Simulation summary

[harmonic transition-state theory on rev-vdW-DF2] reaction Ru(cymene)(chd)* + O* → Ru(cyclo[C(CH(CH2)(CH3))CHCHC(CH3)CHCH])(chd)* + OH* on Ru(10-15) precovered with 5.9 O per nm², 1.69 nm² cell, chd: 1,3-cyclohexadiene, cymene: p-cymene (remark: this method missed its lab check on clean surfaces' barriers; the layer rearranges into a higher form than its reference, and a lower one may exist; an adsorbate's ring lies on the surface, and has nearly left its metal; an adsorbed state may be short-lived; it may split as it lands; the barrier may be far too high, as the path may not begin at the reactant's lowest pose; the search may have missed a lower arrangement of the layer; may be too fast, as any rise to the separated fragments isn't counted): log10(kf/s⁻¹) at 200 °C, per site at unit coverages = -4.8, log10(kf/s⁻¹) at 300 °C, per site at unit coverages = -1.8, log10(kf/s⁻¹) at 400 °C, per site at unit coverages = 0.3
[harmonic transition-state theory on optB88-vdW//rev-vdW-DF2] reaction H2* + Cl* → HCl* + H* on Si-terminated PtSi(011) (axes b < a < c) precovered with 6.3 Cl per nm², A = 1.58 nm² (remark: the same calculation in rev-vdW-DF2 missed its lab check on clean surfaces' barriers; the layer rearranges into a higher form than its reference, and a lower one may exist): log10(kf/s⁻¹) at 200 °C, per site at unit coverages = 0.2, log10(kf/s⁻¹) at 300 °C, per site at unit coverages = 1.7, log10(kf/s⁻¹) at 400 °C, per site at unit coverages = 2.8
[harmonic transition-state theory on RPBE//rev-vdW-DF2] reaction HfCp2(NH)Cl2* → HfCp2(NH)Cl* + Cl* on Hf/N-terminated HfN(100) (remark: the saddle has no imaginary mode on a rigid slab): decadic logarithm of the forward rate coefficient in s⁻¹ at 200 °C = 8.9, decadic logarithm of the forward rate coefficient in s⁻¹ at 300 °C = 9.4, decadic logarithm of the forward rate coefficient in s⁻¹ at 400 °C = 9.7, log10 of the reverse rate coefficient in s⁻¹ per surface site at 300 °C, for unit coverages of the reacting species = 4.9
[harmonic transition-state theory on RPBE//rev-vdW-DF2] the reaction AlH(CH3)2* → Al(CH3)2* + H* on Al-terminated Al3Ta(110) precovered with 8.6 Cl per nm², 1.4 nm² cell (remark: the surface itself rearranges; the layer rearranges into a lower form than its reference; the layer has a lower arrangement that the search missed; counts from the reactant's rearranged layer; may include a further rebuilding of the surface; the barrier may be too low, as DFT didn't follow the whole path; the reactant is unbound in this method, so this means little): decadic logarithm of the forward rate coefficient in s⁻¹ at 200 °C = 12.5, decadic logarithm of the forward rate coefficient in s⁻¹ at 300 °C = 12.7, decadic logarithm of the forward rate coefficient in s⁻¹ at 400 °C = 12.8
[harmonic transition-state theory on r²SCAN+rVV10//rev-vdW-DF2] the reaction Co(CO)3(NO)* → Co(CO)3* + NO* on Co/Si-terminated CoSi(100) precovered with 4.3 I per nm², 1.17 nm² cell (remark: the same calculation in rev-vdW-DF2 missed its lab check on clean surfaces' barriers; the surface itself rearranges; an adsorbed state may be short-lived; the slab's lower magnetic state isn't used; may be too fast, as any rise to the separated fragments isn't counted): decadic logarithm of the forward rate coefficient in s⁻¹ at 200 °C = 5.2, decadic logarithm of the forward rate coefficient in s⁻¹ at 300 °C = 6.7, decadic logarithm of the forward rate coefficient in s⁻¹ at 400 °C = 7.7
[harmonic transition-state theory on RPBE//rev-vdW-DF2] *CH3CH(CH3)OH → *CH3CH(CH2)OH + *H on CO*-precovered Ir(111), 7.8 CO* nm⁻², A = 1.03 nm² (remark: the layer rearranges into a higher form than its reference, and a lower one may exist; may be too fast, as any rise to the separated fragments isn't counted; the reactant is unbound in this method, so this means little): decadic logarithm of the forward rate coefficient in s⁻¹ at 200 °C = -1.4, decadic logarithm of the forward rate coefficient in s⁻¹ at 300 °C = 1.0, decadic logarithm of the forward rate coefficient in s⁻¹ at 400 °C = 2.7
[harmonic transition-state theory on r²SCAN+rVV10//rev-vdW-DF2] CH2C(CH2)NCHCH* → CH2C(CH2)N* + C2H2* on the Ni/Si-terminated NiSi(010) surface (b < a < c) (remark: the same calculation in rev-vdW-DF2 missed its lab check on barriers): decadic logarithm of the forward rate coefficient in s⁻¹ at 200 °C = 4.5, decadic logarithm of the forward rate coefficient in s⁻¹ at 300 °C = 5.9, decadic logarithm of the forward rate coefficient in s⁻¹ at 400 °C = 6.9, log10 of the reverse rate coefficient in s⁻¹ per surface site at 300 °C, for unit coverages of the reacting species = 3.5
[harmonic transition-state theory on rev-vdW-DF2] reaction MoCp(CO)2(NO)* + O* → MoCp(CO)(NO)* + CO2* on Mo(321) precovered with 10.8 O per nm², A = 1.67 nm² (remark: this method missed its lab check on clean surfaces' barriers; the barrier may be too high, as the path starts above the reactants' lowest state; the layer rearranges into a higher form than its reference, and a lower one may exist; may be too fast, as any rise to the separated fragments isn't counted): log10(kf/s⁻¹) at 200 °C, per site at unit coverages = -18.2, log10(kf/s⁻¹) at 300 °C, per site at unit coverages = -12.7, log10(kf/s⁻¹) at 400 °C, per site at unit coverages = -8.9
[harmonic transition-state theory on optB88-vdW//rev-vdW-DF2] dissociation of adsorbed CH3CH2CH2 into adsorbed CH3CHCH2 and H on the Si/Ti-terminated Ti5Si3(0001) surface (remark: the same calculation in rev-vdW-DF2 missed its lab check on barriers; the program warned about an electronic state): decadic logarithm of the forward rate coefficient in s⁻¹ at 200 °C = 4.9, decadic logarithm of the forward rate coefficient in s⁻¹ at 300 °C = 6.3, decadic logarithm of the forward rate coefficient in s⁻¹ at 400 °C = 7.3, log10 of the reverse rate coefficient in s⁻¹ per surface site at 300 °C, for unit coverages of the reacting species = -0.9
[harmonic transition-state theory on optB88-vdW//rev-vdW-DF2] bond scission of adsorbed CH3NCH2 that gives CH3NCH* and H* on nickel (111) (remark: the same calculation in rev-vdW-DF2 missed its lab check on barriers): decadic logarithm of the forward rate coefficient in s⁻¹ at 200 °C = 10.8, decadic logarithm of the forward rate coefficient in s⁻¹ at 300 °C = 11.2, decadic logarithm of the forward rate coefficient in s⁻¹ at 400 °C = 11.5, log10 of the reverse rate coefficient in s⁻¹ per surface site at 300 °C, for unit coverages of the reacting species = 6.8, log10 of the fraction of gas-phase collisions with the surface that lead to reaction at 300 °C = 0.0
[harmonic transition-state theory on r²SCAN+rVV10//rev-vdW-DF2] the reaction Al(C2H5)(Cp)* → Al(Cp)* + C2H5* on Al/Ru-terminated RuAl(110) (remark: the same calculation in rev-vdW-DF2 missed its lab check on barriers; an adsorbate's ring lies on the surface, and has nearly left its metal; the slab's lower magnetic state isn't used): decadic logarithm of the forward rate coefficient in s⁻¹ at 200 °C = 6.6, decadic logarithm of the forward rate coefficient in s⁻¹ at 300 °C = 7.5, decadic logarithm of the forward rate coefficient in s⁻¹ at 400 °C = 8.1, log10 of the reverse rate coefficient in s⁻¹ per surface site at 300 °C, for unit coverages of the reacting species = 9.3
[harmonic transition-state theory on optB88-vdW//rev-vdW-DF2] bond scission in SiBr2CH3* to give CH3* and SiBr2* on ZrSi2(021) with Si termination (axis convention c < a < b) (remark: the same calculation in rev-vdW-DF2 missed its lab check on barriers): decadic logarithm of the forward rate coefficient in s⁻¹ at 200 °C = -4.0, decadic logarithm of the forward rate coefficient in s⁻¹ at 300 °C = -1.1, decadic logarithm of the forward rate coefficient in s⁻¹ at 400 °C = 0.9, log10 of the reverse rate coefficient in s⁻¹ per surface site at 300 °C, for unit coverages of the reacting species = -2.9